First-principles data

LDA run on defect chalcopyrite zinc aluminum telluride finished: formation energy from the elements = -0.42 eV atom⁻¹